Computed values

With DFT (r2SCAN), we obtain for the (001) surface of silicon after addition of 2 C and 1 O (geometry 323340) an energy relative to the starting structure of -2.93 eV.